Calculated properties

r²SCAN run on amorphous ternary oxide containing gallium and zinc in a mole ratio of 1 to 5, Zn atom (bonded to 4 O; to 5 O without the defect; 2.21 Å from the defect) at an O vacancy holding two H (charge 0; as two H on metals; the missing O was bonded to 1 Ga and 3 Zn; nearest metals Ga at 1.6 Å, Zn at 2.1 Å, Zn at 2.2 Å, Zn at 3.0 Å and Zn at 3.5 Å) (remark: not checked against measurements; a learned potential made the glass; includes a lasting rearrangement of the glass; with the core hole its sign may differ) finished: initial-state ΔBE(Zn 1s) vs. the Zn mean in the defect-free film = 0.12 eV, Zn 1s binding energy shift without final-state effects, relative to the same atom in the absence of the defect = 0.29 eV
r²SCAN run on amorphous ternary oxide containing indium and zinc in a mole ratio of 1 to 3, Zn atom (bonded to 4 O; 2.48 Å from the defect) at an O vacancy (charge +2; the missing O was bonded to 1 In and 3 Zn; nearest metals Zn at 2.3 Å, Zn at 2.3 Å, Zn at 2.5 Å, In at 2.5 Å and Zn at 3.1 Å) (remark: not checked against measurements; a learned potential made the glass; includes a lasting rearrangement of the glass; without the cell's charged background, about 0.2 eV higher per unit of positive charge; with the core hole its sign may differ) finished: initial-state ΔBE(Zn 1s) vs. the Zn mean in the defect-free film = 0.34 eV, Zn 1s binding energy shift without final-state effects, relative to the same atom in the absence of the defect = 0.36 eV